Computed values

gaseous SnHCl3⁻, doublet, anion of: trichlorohydridotin by ωB97X-D3(BJ) => ∠(Cl–Sn–H)_max 96 deg